HISS gives InGaTlSb₃ (No. 9) (remark: doubtful: the gap is so narrow that the bands may be inverted) a reciprocal of the direction-averaged inverse hole effective mass of 0.041 m0. PBEsol gives Sc₂In₂AlN₅ (No. 160) (remark: doubtful) a reciprocal of the direction-averaged inverse hole effective mass of 0.554 m0. optPBE-vdW gives InAlBP₃ (No. 31) a reciprocal of the direction-averaged inverse hole effective mass of 0.265 m0. PBEsol predicts that MgTiO₃ (No. 63) has a reciprocal of the direction-averaged inverse hole effective mass of 0.757 m0, a Hill shear modulus of 70.42 GPa, a modulus of elasticity (Hill average) of 186.8 GPa, a νH of 0.326 and a polycrystalline P-wave velocity of 8.100 km s⁻¹. Experiment gives MgTiO3 (ilmenite structure, R-3) a longitudinal speed of sound of 8.38 km/s (polycrystal). MVS predicts that CdNb2O6 (C2/m) has a reciprocal of the direction-averaged inverse hole effective mass of 1.249 m0. r2SCAN predicts that Na2YSbTe4 (P2/m) has a reciprocal of the direction-averaged inverse hole effective mass of 0.326 m0. r2SCAN gives MgGaPO (Pca21) a reciprocal of the direction-averaged inverse hole effective mass of 2.401 m0. r2SCAN gives Lu₃AuO₆ (No. 2) (remark: doubtful) a reciprocal of the direction-averaged inverse hole effective mass of 1.599 m0. r2SCAN gives Mg₆S₂Te₃Se (No. 8) a reciprocal of the direction-averaged inverse hole effective mass of 0.521 m0, a Hill shear modulus of 16.13 GPa, a modulus of elasticity (Hill average) of 43.16 GPa, a νH of 0.338 and a polycrystalline P-wave velocity of 4.497 km s⁻¹. LDA (VWN) gives MgTiRhGa (No. 216) a reciprocal of the direction-averaged inverse hole effective mass of 0.914 m0. optB88-vdW gives Cd₃Zn₂SeS₃Te (No. 8) (remark: doubtful: the gap is so narrow that the bands may be inverted) a reciprocal of the direction-averaged inverse hole effective mass of 0.547 m0. mBJ gives Ga₄AlP₅ (No. 82) a reciprocal of the direction-averaged inverse hole effective mass of 0.314 m0. r²SCAN+D3(BJ) predicts that Te₄O₄Se₃S (No. 8) has a reciprocal of the direction-averaged inverse hole effective mass of 0.704 m0, a Γ-point frequency of the computational cell's topmost phonon branch of 618.6 cm-1 and a mixing energy relative to TeOSe and TeOS in the P21/m structure of 1.150 meV atom⁻¹. SCAN+rVV10 gives K₂H₂S (No. 15) (remark: doubtful) a reciprocal of the direction-averaged inverse hole effective mass of 3.323 m0. r2SCAN predicts that Sr4GeSe5 (I4) (remark: doubtful) has a reciprocal of the direction-averaged inverse hole effective mass of 0.957 m0. optB88-vdW predicts that InGaAl₂Sb₂As₂ (No. 8) (remark: doubtful: the gap is so narrow that the bands may be inverted) has a reciprocal of the direction-averaged inverse hole effective mass of 0.083 m0. PBEsol gives Na₃Li₃TePo₂ (No. 44) (remark: doubtful) a reciprocal of the direction-averaged inverse hole effective mass of 0.504 m0. LDA gives YClI₂ (No. 12) a reciprocal of the direction-averaged inverse hole effective mass of 0.812 m0 and a Γ-point frequency of the computational cell's topmost phonon branch of 263.9 cm-1. PBEsol predicts that Mg₃HgO₄ (No. 12) has a reciprocal of the direction-averaged inverse hole effective mass of 1.199 m0, a Hill shear modulus of 61.02 GPa, a modulus of elasticity (Hill average) of 160.4 GPa, a νH of 0.314 and a polycrystalline P-wave velocity of 5.859 km s⁻¹. LDA predicts that Mg₂In₃GaO₈ (No. 166) has a reciprocal of the direction-averaged inverse hole effective mass of 1.308 m0. SCAN gives Cu₂AgVTe₄ (No. 111) a reciprocal of the direction-averaged inverse hole effective mass of 0.404 m0. PBEsol gives K₂CdGeSe₄ (No. 121) a reciprocal of the direction-averaged inverse hole effective mass of 0.879 m0, a Hill shear modulus of 12.24 GPa, a modulus of elasticity (Hill average) of 31.30 GPa, an elastic constant C11 of 40.09 GPa and an elastic constant C12 of 13.13 GPa. MVS gives InGa₃Al₄As₈ (No. 160) a reciprocal of the direction-averaged inverse hole effective mass of 0.385 m0. LDA gives B₆P (No. 166) (at 15 gigapascals) (remark: doubtful) a reciprocal of the direction-averaged inverse hole effective mass of 0.769 m0. r2SCAN predicts that TiSiS4 (I41/amd) has a reciprocal of the direction-averaged inverse hole effective mass of 0.984 m0 and a Γ-point frequency of the computational cell's topmost phonon branch of 592.9 cm-1. mBJ predicts that MgIn₂SeSTe₂ (No. 1) (remark: doubtful) has a reciprocal of the direction-averaged inverse hole effective mass of 0.430 m0. MS0 predicts that KLiBe₂As₂ (No. 164) has a reciprocal of the direction-averaged inverse hole effective mass of 0.387 m0. r2SCAN gives BaPbZnO₂Br₂ (No. 8) a reciprocal of the direction-averaged inverse hole effective mass of 1.642 m0. PBEsol gives KLiMgS2 (I-4m2) a reciprocal of the direction-averaged inverse hole effective mass of 1.131 m0, a Hill shear modulus of 11.44 GPa, a modulus of elasticity (Hill average) of 30.12 GPa, an elastic constant C11 of 70.33 GPa and an elastic constant C12 of 8.57 GPa. r2SCAN predicts that Zn₂Sb₂O₇ (No. 12) has a reciprocal of the direction-averaged inverse hole effective mass of 2.735 m0 and a Γ-point frequency of the computational cell's topmost phonon branch of 930.0 cm-1. r2SCAN predicts that half-Heusler ScPtSb (F-43m) has a reciprocal of the direction-averaged inverse hole effective mass of 0.208 m0. r2SCAN predicts that Sr3AsBr3 (Pm-3m) has a reciprocal of the direction-averaged inverse hole effective mass of 0.417 m0.